Calculated properties

HSE03 run on RuWO5 (Amm2) finished: mean density of states in a window of roughly ±0.2 eV centred on EF = 0.149 states/eV per atom
PBEsol+SOC run on hexagonal FePdS2 (P-6m2) finished: mean density of states in a window of roughly ±0.2 eV centred on EF = 0.742 states/eV per atom, largest local magnetic moment (spin contribution) = 1.951 μ_B, maximum absolute local orbital moment = 0.041 μ_B
optB86b-vdW run on hexagonal UReB3 (P63/mmc) finished: mean density of states in a window of roughly ±0.2 eV centred on EF = 0.728 states/eV per atom
WC run on monoclinic AuAg2Bi4 (C2/m) finished: mean density of states in a window of roughly ±0.2 eV centred on EF = 0.397 states/eV per atom
DFT-LDA run on B20 chromium monogermanide (P213), -0.75% uniaxial strain along [111] finished: mean density of states in a window of roughly ±0.2 eV centred on EF = 0.940 states/eV per atom, near-EF spin polarization = 34.17 %, largest local magnetic moment (spin contribution) = 0.896 μ_B
DFT (PBEsol) run on Ti4C3Pb (R-3m) finished: mean density of states in a window of roughly ±0.2 eV centred on EF = 0.452 states/eV per atom
DFT-LDA run on Ga4BN4As (R3m), at 4 GPa finished: mean density of states in a window of roughly ±0.2 eV centred on EF = 0.127 states/eV per atom
DFT-LDA run on tetragonal CrIr2Zn (P4/mmm) finished: mean density of states in a window of roughly ±0.2 eV centred on EF = 0.676 states/eV per atom, Fermi velocity averaged over the Fermi surface = 4.904 10⁵ m/s